Simulation summary

| crystal | space group | theory | result |
|---|---|---|---|
| Au₇V | Fm-3m, cubic | r2SCAN meta-GGA | mean Bader charge on vanadium atoms 1.19 e; mean Bader charge on gold atoms -0.17 e |
| AlZn₂Sc | P4/mmm, tetragonal | r2SCAN meta-GGA | average Bader volume per Sc atom 11.3 Å³; average Bader volume per Zn atom 18.8 Å³; average Bader volume per Al atom 17.4 Å³ |